Crystal; Symmetry; Case; Method; Remark; Result; experimental value
AgAlHg2Te4; I-42m; -; phonons at Γ and the response to a field (r2SCAN+rVV10); -; "AMSET input static dielectric constant ε0 17.2; effective polar optical phonon energy ħω_po 9 meV"; -
Bi3Tb4; I-43d; -; r2SCAN+rVV10; 4f moments left out; "maximum local magnetic moment 0.31 μ_B; saturation magnetic polarisation Js 0.15 T; spin polarization ratio at the Fermi energy (absolute value) 17 %; energy advantage of parallel spin alignment over the best alternative arrangement 18 meV per magnetic atom"; -
Co4MgTi3; R-3m; (01-15) facet; r2SCAN; -; γ_surf 2.42 J/m²; -
chalcopyrite copper gallium diselenide; I-42d; -; r2SCAN; -; "lattice thermal conductivity along the a axis at 300 K from the Boltzmann transport equation with r2SCAN 8.08 W/m·K; b-axis lattice thermal conductivity at 300 K from the Boltzmann transport equation with r2SCAN 8.08 W/m·K; phonon thermal conductivity along the c axis at 300 K from r2SCAN Boltzmann transport calculations 8.81 W/m·K; mean free path above which phonons carry half of the heat at 300 K (Boltzmann transport, r²SCAN) 302.7 nm; direction-averaged phonon thermal conductivity of the isotopically pure crystal at 300 K from the Boltzmann transport equation with r2SCAN 8.39 W/m·K; four-phonon scattering fraction for heat-carrying modes at 300 K from the Boltzmann transport equation with r2SCAN 15.0 %"; -
Sc2Fe3Al; R-3m; (01-12) surface; r2SCAN; -; γ_surf 1.89 J/m²; -
AuF6Ni; P-1; -; r2SCAN; -; K0 39 GPa; -
Cr5O24P6Zn2; P-1; -; r2SCAN+rVV10; -; K0 149 GPa; -
AsBa3P2; P-62m; -; r2SCAN+rVV10; -; "density ρ 4.46 g cm⁻³; energy relative to the most stable decomposition products 24 meV per atom; cohesion energy 4.06 eV/atom"; -
CsMnSe3Sm; Cmcm; -; r2SCAN+rVV10; -; K0 27 GPa; -
spinel zinc indate; Fd-3m; -; G0W0 from r2SCAN; -; minimum vertical gap from one-shot GW before the excitonic correction 3.36 eV; -
cubic BaSnO3; Pm-3m; -; evGW0 from r2SCAN; -; Eg^dir (evGW₀) 3.97 eV; smallest direct gap = 3.5 eV (cubic perovskite, approximate)
AsNa; P2_1/c; -; evGW0 from r2SCAN; -; Eg^dir (evGW₀) 1.64 eV; -
TaIr5; Cmmm; -; r2SCAN+rVV10; -; cell volume per atom 14.5 A^3/atom; -
Ag2InGaS4; I-4; -; strained cells' stresses (r2SCAN+rVV10); -; longitudinal elastic modulus (AMSET input) 87 GPa; -
La3ZnGa2; P-3m1; (01-14) surface; r2SCAN; -; E_vac − EF 2.90 eV; -
CuCd2GaTe4; I-42m; -; r2SCAN+rVV10; -; static εr 12.1; -
Ag4In9Y11; Cmmm; (150) facet; r2SCAN; -; γ_surf 1.18 J/m²; -
Sc4C2S; Cmcm; -; r2SCAN; -; magnetization M 0.00 μB per atom; -
Cu3O12Ru4Y; Im-3; -; r2SCAN; -; cell volume per atom 10.2 A^3/atom; -
C3Sc4; I-43d; (332) facet; r2SCAN; may be polar; γ_surf 2.10 J/m²; -
Pr3Pt4; R-3; -; isotropic Eliashberg theory in r2SCAN; -; Tc (iso. Eliashberg, r2SCAN) 0.1 K; -
Bi5LaO9; Cm; -; DD-r2SCANH with spin-orbit coupling; -; difference between the lowest direct and fundamental band gaps (E_dir − Eg) in DD-r2SCANH 0.01 eV; -
LaNi3Si2; P63/mmc; -; r2SCAN; -; "superconducting gap variation over the Fermi surface (r2SCAN) 49 %; coherence length ξ of the defect-free superconductor calculated with the r2SCAN functional 320 nm; intrinsic London penetration depth calculated with r²SCAN 52 nm; λ⟨ω²⟩ (r2SCAN) 203 meV²; ω_log (r2SCAN) 13.9 meV"; -
Li2P2S6; C2/m; -; HSE06; -; calculated Eg^dir 3.20 eV; -